DFT results

Compound; Space group; System; Method; Work function Φ [eV]
NdCuSb2 (101) surface; P4/nmm, tetragonal; -; r²SCAN; 4.4
tetragonal Mo5Si3 (411) surface; -; -; r²SCAN; 4.3
Tm2BiO2; I4/mmm; (001) surface; r²SCAN; 5.3
RuPtAl2 (100) surface; P2_1, monoclinic; -; r²SCAN; 4.9
Heusler Co2FeSn (331) surface; -; -; r²SCAN; 4.3
Li2In3Sn3; P-3m1; (10-10) surface; r²SCAN; 4.0
BaMg3Ag2; P6/mmm; (21-30) surface; r²SCAN; 3.0
NaPd3Ge2 (21-31) surface; P6/mmm, hexagonal; -; r²SCAN; 4.4